We ran r²SCAN on orthorhombic TaMoRuPt [Pmmm] and found that its electron-phonon resistivity at 300 K is 12.3 micro-ohm cm.
We ran MACE-MPA-0 (machine-learned potential) on stannite Cu2ZnGeS4 [I-42m] and found that its volume is 19.1 Å³ per atom.
When Y4NbV3Si4 [I-42m] is calculated with SevenNet-l3i5 (machine-learned potential), the bulk modulus K is 84 GPa.
We ran r²SCAN on monoclinic RhTeS2 [C2/m] and found that its formation energy per atom is -0.36 eV atom⁻¹.
We ran HSEsol on orthorhombic CaZr2TeO8 [Cmmm] (under biaxial strain of -1.5% in the (001) plane) and found that its volume is 12.2 Å³ per atom.
When In4AlAs4Sb [R3m] is calculated with r²SCAN, the calculated density is 5.271 g/cm³, the average nearest-neighbor distance ⟨d_NN⟩ is 2.607 Å, the unit-cell parameter a is 4.319 Å and the average of the 4 shortest interatomic distances from the Al site is 2.553 Å.
When rhombohedral ordered Ba0.25Sr0.75Si2 [R32] is calculated with GGA-PBEsol, the shear modulus (VRH average) is 33.85 GPa, the VRH-averaged elastic modulus E is 85.88 GPa, the highest Gamma-point phonon wavenumber of the calculated cell is 411.9 1/cm, the energy of mixing ΔE_mix (reference states: BaSi2 and SrSi2, both in space group P4332) is 0.967 meV/atom, the ν (Hill average) is 0.269 and the speed of sound (longitudinal, polycrystalline) is 5.367 km/s.
We ran GGA-PBEsol on rhombohedral AgBiO2 [R-3m] and found that its volume is 18.1 Å³ per atom.